We ran PET-MAD-S 1.6 (machine-learned potential) on CN4Ta2W3 (I4/mmm) and found that its C44 is 47.15 GPa.